Within DFT-PBEsol, ordered W0.6Mo0.4C in P-6m2, hexagonal is found to have a bulk modulus of 394 GPa. Within SevenNet-l3i5 (machine-learned potential), FeNbVO6 (iron niobium vanadium oxide) in P1, triclinic (remark: doubtful: it relaxed to a cell whose proportions differ from the given one's by over 8%) is found to have a bulk modulus of 89 GPa. intermetallic TiMo2 in P4/nmm, tetragonal was studied in PET-MAD-S 1.6 (machine-learned potential), where its bulk modulus equals 150 GPa. Within HSE06+D3(BJ), Ge3S4Se2 in P3m1, trigonal is found to have a bulk modulus of 48 GPa. Within DFT-PBEsol, LaAg2Zn in R-3m is found to have a bulk modulus of 70 GPa. Within PET-MAD-S 1.6 (machine-learned potential), intermetallic RuCu3 in I4/mmm, tetragonal is found to have a bulk modulus of 179 GPa. intermetallic VMnGa in I4mm, tetragonal was studied in DFT (LDA), where its bulk modulus equals 219 GPa. RhAgRbKF6 in F-43m, cubic was studied in WC, where its bulk modulus equals 55 GPa. Within MACE-MPA-0 (machine-learned potential), intermetallic V2MoPd in P4/nmm, tetragonal is found to have a bulk modulus of 215 GPa. Within DFT-PBEsol, MgHgZnSe3 (magnesium mercury zinc selenide) in Pmm2, orthorhombic is found to have a bulk modulus of 54 GPa. intermetallic NbPt in P2/m, monoclinic was studied in DFT-PBEsol, where its bulk modulus equals 254 GPa. Ag2SrGeP in I4mm, tetragonal was studied in MACE-MPA-0 (machine-learned potential), where its bulk modulus equals 60 GPa. Within DFT-PBEsol, intermetallic AgPdSn in R-3m, rhombohedral is found to have a bulk modulus of 85 GPa. Ti2Si3 (titanium silicide) in Fdd2, orthorhombic was studied in PET-OMAD-S (machine-learned potential), where its bulk modulus equals 144 GPa. intermetallic MgCdInBi in Pmmm, orthorhombic was studied in MACE-MPA-0 (machine-learned potential) (remark: doubtful: it relaxed to a cell whose proportions differ from the given one's by over 8%), where its bulk modulus equals 43 GPa. Within EAM (force field), intermetallic Cu5Al in Cmmm, orthorhombic is found to have a bulk modulus of 82 GPa. Ga2InAg3Pd3Pt3 in Cmm2, orthorhombic was studied in DFT-PBEsol, where its bulk modulus equals 168 GPa. LiSiNO in R3m, rhombohedral was studied in DFT-PBEsol, where its bulk modulus equals 124 GPa. Within SevenNet-l3i5 (machine-learned potential), intermetallic YScAgIn in F-43m, cubic is found to have a bulk modulus of 63 GPa. intermetallic YCuPdIn in F-43m, cubic was studied in DFT-HSE06, where its bulk modulus equals 96 GPa. Within SevenNet-l3i5 (machine-learned potential), KB2TaO6 in R-3, rhombohedral is found to have a bulk modulus of 47 GPa. Within DFT-r2SCAN, Nb2TiMo in F-43m is found to have a bulk modulus of 179 GPa. ordered In0.8Ga0.2As0.2Sb0.8 in R3m, rhombohedral was studied in PET-OMat-S (machine-learned potential), where its bulk modulus equals 39 GPa. Within PET-OMat-S (machine-learned potential), intermetallic Ti3RhZn2 in P4mm, tetragonal is found to have a bulk modulus of 119 GPa. half-Heusler BiRhZr was studied in DFT-PBEsol, where its bulk modulus equals 137 GPa. Within DFT-PBEsol, Rb3ScBr6 (rubidium scandium bromide) in R-3, rhombohedral is found to have a bulk modulus of 13 GPa. Co2Sn3 in P-3m1 was studied in SevenNet-l3i5 (machine-learned potential), where its bulk modulus equals 94 GPa. ordered LiBa0.5Sr0.5As in P-3m1, trigonal was studied in DFT-PBEsol, where its bulk modulus equals 41 GPa. Within PET-OMat-S+D3(BJ) (machine-learned potential), CuAu-ordered CuInS2 in P-4m2 is found to have a bulk modulus of 73 GPa. As measured, CuInS2 (chalcopyrite, I-42d) has a bulk modulus of 71.1 GPa. W4CuAl5 in P4/mmm was studied in PET-OMat-S (machine-learned potential), where its bulk modulus equals 152 GPa. ordered Sr0.5Ca0.5N6 in F222, orthorhombic was studied in rev-vdW-DF2, where its bulk modulus equals 45 GPa. intermetallic Ti5Ni3 in P4/mmm, tetragonal was studied in MACE-MPA-0 (machine-learned potential), where its bulk modulus equals 136 GPa.